| compound | case | method | remark | ⁶⁷Zn NQCC (C_Q) [MHz] | ηQ |
|---|---|---|---|---|---|
| low-density a-InGaZnO₄ (ρ = 4.75 g/cm³) | Zn atom (bonded to 4 O; 2.43 Å from the defect) at interstitial H (charge -1; as a hydroxyl; nearest metals Zn at 2.4 Å, Zn at 2.4 Å, Zn at 2.5 Å, Zn at 2.5 Å and Ga at 2.6 Å) | r2SCAN | such values missed their lab check; a learned potential made the glass; it may ionize in a larger cell; metals trap two of the electrons, and in HSE06 such forms are almost never as stable as charge +1 | -20.4 | 0.25 |